C6H12Cl2HgN4S3 (P-1) by r2SCAN+rVV10 -> cell volume per atom 11.8 Å³/atom
Fe6IrGa (R-3m) by PET-OMat-S (machine-learned potential) -> cell volume per atom 12.4 Å³/atom